First-principles data

We ran r2SCAN+rVV10 on the etch step (*Si)(*SiH)SiF2 + F(g) → (*SiH)SiF3 + *Si• (F• breaking the Si-Si back bond; once the site has reacted with 1 HF) on Si(110) with one H on each top Si atom (1.25 nm² cell) (remark: this method missed its lab check on barriers; no saddle was found; semilocal DFT tends to lower or remove radicals' barriers) and found that its activation barrier (from the start of the path) is 0.00 eV.
When the reaction Ru(cymene)(chd) → Ru(cymene)* + chd (with further changes of bonds; Ru(cymene)(chd) = (1,3-cyclohexadiene)(p-cymene)ruthenium) on a-SiO2 with a surface OH coverage of 4.1 per nm² (1.45 nm² cell) is calculated with optB88-vdW//r2SCAN+rVV10 (remark: r2SCAN+rVV10 missed its lab check on barriers; a lower path may exist; one patch of a glass that a learned potential made; other bonds change too; the products lie above the transition state; the saddle may be that of another motion; the slab has a lower form), the activation barrier (from the adsorbed state) is 1.64 eV and the transition-state energy (relative to the separated reactants) is 0.08 eV.